Calculated properties

a Ga adatom on Pd(111) was studied in transition-state theory on PBEsol (remark: the same calculation in r2SCAN+rVV10 missed its lab check on barriers), where its single-path hopping rate in the most favourable direction at 25 °C equals 3.5e+09 s⁻¹, its single-path hopping rate in the most favourable direction at 100 °C equals 1.3e+10 s⁻¹ and its single-path hopping rate in the most favourable direction at 250 °C equals 5.9e+10 s⁻¹.
Within transition-state theory on r²SCAN+rVV10, the reaction In-O + H2 → In-H + H-O of one molecule with one In-O bond in InGaZnO4 in the amorphous state (one representative site: d(In–O) = 2.26 Å, attacked In neighbors 6 O, leaving O neighbors 2 Zn + 2 In, ∠In–O–X = 90°, 99°, 132° from this bond) (remark: not checked against measurements; a learned potential made the glass; reducing the cations instead may be far more favourable; no tunnelling or back reaction) is found to have a common logarithm of the preexponential factor A in s⁻¹ (T = 25 °C, zero-point contribution included) of 12.9, a common logarithm of the preexponential factor A in s⁻¹ (T = 400 °C, zero-point contribution included) of 12.7 and a common logarithm of the preexponential factor A in s⁻¹ (T = 900 °C, zero-point contribution included) of 12.5.
Within HSE06 ΔSCF on r²SCAN geometries, a Ga atom (with a share of the trapped electrons; neighbours O at 1.85, 1.96 and 1.98 Å; nearest metal In at 2.73 Å; 2.54 Å from the defect) at interstitial H (charge -1; as a hydroxyl; nearest metals Ga at 2.4 Å, Ga at 2.5 Å, Ga at 2.5 Å, In at 2.9 Å and Ga at 3.2 Å) in indium gallium oxide (amorphous, 1 In per 2 Ga) (remark: not checked against measurements; a learned potential made the glass; metals trap two of the electrons, and in HSE06 such forms are almost never as stable as charge +1; without the cell's charged background, about 0.2 eV higher per unit of positive charge) is found to have a ΔEB(Ga 2p) with respect to the pristine-film Ga average of -0.83 eV.
the gas-phase dissociative ionization e⁻ + Pt(CO)3(py) → Pt(CO)3⁺ + pyridine + 2 e⁻ (py: pyridine) was studied in PBE0-D3(BJ)//ωB97X-D3(BJ) (remark: not checked against measurements), where its 0 K thermochemical threshold energy equals 8.92 eV.
Within rev-vdW-DF2, an ordered monolayer of the amine C6H7N (R-NH2 → RNH2*, R = phenyl) on adsorbate-free Rh(111) surface (surface density 4.02 molecules per nm², 2 in each cell) is found to have an average number of bonds to the surface of 1 per molecule and an average distance from the adsorbate's N to the surface Rh atoms it is bonded to of 2.19 Å.
An In atom (bonded to 5 O; to 6 O without the defect; 3.84 Å from the defect) at interstitial H (charge -1; as a hydroxyl; nearest metals In at 2.4 Å, In at 2.5 Å, In at 2.5 Å, In at 2.9 Å and Ga at 3.2 Å) in indium gallium oxide (amorphous, 2 In per 1 Ga) was studied in LAK on r²SCAN geometries (remark: such values missed their lab check, which had only other elements; a learned potential made the glass; it may ionize in a larger cell; metals trap two of the electrons, and in HSE06 such forms are almost never as stable as charge +1; includes a lasting rearrangement of the glass), where its ¹¹⁵In nuclear quadrupole coupling constant (C_Q) equals 144 MHz.
the reaction Al(CH3CH(CH2)CH3)3Br* → Al(CH3CH(CH2)CH3)2Br* + CH3CH(CH2)CH3* on Al-terminated D023-ZrAl3(110) was studied in RPBE//rev-vdW-DF2 (remark: this method puts whole depositions too far uphill), where its reaction energy with each species adsorbed separately equals -0.38 eV.
Within optB86b-vdW on r²SCAN geometries, a neutral Si vacancy in IrSi [Pnma] (remark: not checked against measurements) is found to have an E_f (bulk Si reference) of 3.47 eV.
dysprosium- and fluorine-doped TiO2 anatase (1 Dy in place of titanium and 1 F in place of oxygen in 16 formula units) (minimum-energy configuration among those sampled, fully optimized, Pm symmetry, axes as in undistorted anatase, ordered a ≤ b) was studied in r²SCAN+rVV10 (remark: this method missed its lab check; functionals give different space groups; the cell is polar, so this may be a frozen ferroelectric's response), where its soft-mode frequency (E ∥ a) equals 249 1/cm, its soft TO mode frequency for E ∥ b equals 239 1/cm, its soft-mode frequency ωs in the c direction equals 308 1/cm, its relative contribution of the soft mode to the lattice dielectric constant along a equals 0.55, its relative contribution of the soft mode to the lattice dielectric constant along b equals 0.38 and its ratio of the soft-mode dielectric strength to the ionic permittivity along c equals 0.22.
Within r²SCAN+rVV10, the ligand transfer Cl* + Ga(CH3)3 → CH3* + GaCl(CH3)2, which hands CH3 to a top Hf atom (originally bonded to 4 O and 3 Cl) on chlorinated (-111)-oriented slab of monoclinic HfO2 with 9.2 × 10¹⁴ chlorine atoms per cm² (1.31 nm² supercell) (remark: includes the strain of a crowded layer) is found to have a ZPVE correction to the adsorption energy before reaction of 0.04 eV.
the elementary step HCOOH* → COOH* + H* on I-covered Mo(110) with 5.3 preadsorbed I atoms per nm² (supercell area of 1.12 nm²) was studied in r²SCAN+rVV10//rev-vdW-DF2 (remark: the same calculation in rev-vdW-DF2 missed its lab check on clean surfaces' barriers; the barrier may be too high, as the path starts above the reactants' lowest state; the layer rearranges into a higher form than its reference, and a lower one may exist; any barrier to entering the layer is left out), where its apparent activation barrier, referenced to the gas-phase reactant equals -0.68 eV.
Sn in place of one Si atom 3.3 Å below the Ni/Si-terminated NiSi(010) surface (axes b < a < c) was studied in rev-vdW-DF2, where its vertical position of Sn above the clean surface's outermost atoms equals -3.21 Å, its off-site displacement of Sn equals 0.14 Å, its distance from the tin atom to its nearest nickel neighbor equals 2.46 Å, its distance from the tin atom to its nearest silicon neighbor equals 2.82 Å, its atoms-in-molecules (AIM) charge of tin equals 0.55 e and its maximum host-atom displacement Δr_max equals 0.30 Å.
the product adduct in the gas-phase ligand-exchange reaction of ReF6 with Al(C2H5)3 to give Re(C2H5)F5 and Al(C2H5)2F (calculated as a doublet) was studied in ωB97X-D3(BJ), where its S_rel (298 K, 1 bar, separated reactants as zero) equals -198.3 J/(mol K), its length of the additional F-Al bond between the two reactants equals 1.84 Å, its bond order (Mayer) of the additional F···Al bonding interaction between the reactants equals 0.55, its q_Hirshfeld (first reactant fragment) equals -0.17 e and its net spin population on the first reactant fragment equals 1.01.
Within LAK on r²SCAN geometries, an O atom (bonded to 1 Ga and 2 Zn; to 1 In and 3 Zn without the defect; 2.83 Å from the defect) at interstitial H (charge -1; as H on metal; nearest metals Zn at 1.7 Å, Zn at 1.7 Å, Zn at 2.6 Å, Zn at 2.7 Å and Zn at 3.0 Å) in In-Ga-Zn oxide (amorphous, 2:1:3 metal atomic ratio) (remark: such values missed their lab check; a learned potential made the glass; usually not the lowest form at this charge; includes a lasting rearrangement of the glass) is found to have a ¹⁷O C_Q of 2.77 MHz.
Within r²SCAN + transition-state theory with a kT/h prefactor, oxygen vacancy (V_O) in the vicinity of the Al2SiO5/GaN(0001) interface (2.4 Å into the amorphous Al2SiO5 from interface 1, the Ga face, (0001), of GaN against Al2SiO5, total charge 0, reaction: Si-Si + H2 → Si-H + H-Si) (remark: one path at one site in one model; not checked against measurements) is found to have a log10 k_−1 (k_−1 in s⁻¹, reverse step, ZPE-corrected) at 125 °C of -16.5 and a log10 k_−1 (k_−1 in s⁻¹, reverse step, ZPE-corrected) at 400 °C of -4.2.
Within HSE06 (relaxed in HSE06) + transition-state theory with r²SCAN prefactors, hydrogen interstitial defect in amorphous In-Ga-Zn oxide of metal composition In:Ga:Zn = 10:1:1 (177-atom cell, configuration 6) (remark: a learned potential made the glass; the activation energy is too high, to judge by measurements) is found to have a log₁₀(D₀ / cm² s⁻¹) for charge state +1, 100–400 °C of -1.4.